First-principles data

reaction MoHCp(CO)3(g) + 1/12 (CH3)3CNH2(g) → Mo(s) + 5/3 CH2CHCCH(g) + 1/12 CH3CN(g) + 3/2 CO2(g); RPBE//rev-vdW-DF2 (remark: this method missed its lab check, putting depositions too far uphill); reaction energy (electronic): 2.72 eV; reaction free energy at 200 °C with each gas at 1 bar: 0.98 eV; reaction free energy at 300 °C with each gas at 1 bar: 0.63 eV; reaction free energy at 400 °C with each gas at 1 bar: 0.28 eV
amorphous gallium zinc oxide with an atomic Ga:Zn ratio of 2:1, O atom (bonded to 2 Ga and 1 Zn; 3.90 Å from the defect) at interstitial H (charge -1; as a hydroxyl; nearest metals Zn at 2.4 Å, Zn at 2.5 Å, Zn at 2.6 Å, Zn at 2.8 Å and Ga at 2.8 Å); r²SCAN (remark: not checked against measurements; a learned potential made the glass; metals trap two of the electrons, and in HSE06 such forms are almost never as stable as charge +1; includes a lasting rearrangement of the glass; without the cell's charged background, about 0.2 eV higher per unit of positive charge; with the core hole its sign may differ); initial-state O 1s core-level shift (CLS) from the mean O binding energy in the defect-free film: -0.16 eV; initial-state O 1s core-level binding energy shift relative to the same atom in the defect-free structure: 0.39 eV
reaction Pt(CH2CHCH2)2(g) + 2 SiH3Cl(g) → PtSi(s) + 2 CH3CHCH2(g) + SiCl2(g) + 2 H2(g); CCSD(T) with measured sublimation enthalpies and rev-vdW-DF2's formation energy of the solid; heat of reaction at 298 K (ΔH): -2.08 eV
amorphous Si<sub>3</sub>N<sub>4</sub>, surface groups: 4.3 NH<sub>2</sub>/nm² + 4.3 NH/nm², reaction [C6H3N3]H* + RuO4 → [C6H3N3]ORuO2(OH)* at a full inhibitor layer of benzotriazole (bound by benzotriazole + NH2* → C6H4N3* + NH3; 3.4 per nm²), 1.16 nm² supercell; rev-vdW-DF2//r2SCAN+rVV10 (remark: not checked against measurements; its edge-sharing tetrahedra may be unusually reactive; one patch of a glass that a learned potential made; the slab has a lower form); transition-state energy referenced to the reactants at infinite separation: 0.42 eV; activation barrier from the adsorbed state: 0.93 eV; reaction energy before product desorption, relative to the separated reactants: -1.13 eV
gaseous Ti(iPr)Cl3⁺, doublet, cation of: trichloro(isopropyl)titanium; ωB97X-D3(BJ); ZPVE: 2.595 eV
non-crystalline InGaZnO<sub>4</sub>, O atom (bonded to 1 Ga and 3 Zn; to 1 Ga and 2 Zn without the defect; 2.20 Å from the defect) at an O vacancy (charge +2; the missing O was bonded to 2 In and 2 Zn; nearest metals Zn at 2.0 Å, In at 2.2 Å, In at 2.5 Å, Zn at 2.6 Å and Ga at 3.1 Å); LAK on r2SCAN geometries (remark: such values missed their lab check; a learned potential made the glass; includes a lasting rearrangement of the glass); ¹⁷O quadrupolar coupling constant C_Q: 1.78 MHz
amorphous InGaZnO_x (In/Ga/Zn molar ratio 1/1/2), In atom (neighbours O at 2.06, 2.08, 2.14 and 2.26 Å; nearest metal Zn at 2.99 Å; 3.03 Å from the defect) with the most spin in its sphere at an O vacancy holding one H (charge 0; as H on metal; the missing O was bonded to 1 In and 2 Zn; nearest metals Zn at 1.8 Å, Zn at 2.2 Å, Zn at 2.8 Å, In at 3.0 Å and Zn at 3.3 Å); HSE06 on r2SCAN geometries (remark: not checked against measurements; a learned potential made the glass; it may ionize in a larger cell; this method's Ga and In couplings were 30 to 70% too small in two measured radicals; the isotropic part lacks core polarization; this form is never the stable one in HSE06); a<sub>iso</sub>(¹¹⁵In): 2663 MHz; ¹¹⁵In HFCC (smallest-magnitude principal component): 2591 MHz; ¹¹⁵In HFCC (intermediate-magnitude principal component): 2592 MHz; A<sub>max</sub>(¹¹⁵In) (hyperfine principal value of largest magnitude): 2805 MHz
M-phase (P21/c) HfO<sub>2</sub> (001) film with 5 layers of metal ions and vacuum on both sides, clean surface; r2SCAN+rVV10 (remark: not checked against measurements); interlayer spacing between cation layers 1 and 2 (numbered from the surface, averaged over both faces): 2.633 Å; interlayer spacing between cation layers 2 and 3 (numbered from the surface, averaged over both faces): 2.629 Å
Al(CH<sub>3</sub>)<sub>2</sub>* dissociation to Al(CH<sub>3</sub>)* + CH<sub>3</sub>* on Al<sub>3</sub>Ti(110)-Al; rev-vdW-DF2 (remark: this method puts whole depositions too far uphill); ΔE of reaction with adsorbates at infinite separation: 0.07 eV
surface reaction CHCHCCO_ads → CHCHC_ads + CO_ads over Ru(10-15); rev-vdW-DF2 (remark: not checked against measurements); ΔE of reaction with adsorbates at infinite separation: -1.02 eV
an isolated pair of neutral C and Br atoms, lowest electronic state found; scalar-relativistic r2SCAN; energy of the second-lowest electron configuration found relative to the lowest at r = 0.6 Å: 0.98 eV; energy of the second-lowest electron configuration found relative to the lowest at r = 0.7 Å: 0.95 eV; energy of the second-lowest electron configuration found relative to the lowest at r = 0.8 Å: 0.61 eV
corundum (aluminum(III) oxide), C<sub>i</sub>, charge +3, spin 1/2, about C1 symmetry, nucleus: O with 4 Al at 1.85 to 2.01 Å, 2.49 Å from the atom with the most spin; HSE06 (remark: a lower, rearranged state exists); smallest-magnitude principal value of the ¹⁷O hyperfine tensor: -8.91 MHz; ¹⁷O principal hyperfine coupling constant (middle by magnitude): -8.92 MHz; largest-magnitude principal value of the ¹⁷O hyperfine tensor: -26.6 MHz; core-polarisation term of the isotropic ¹⁷O HFCC: 4.27 MHz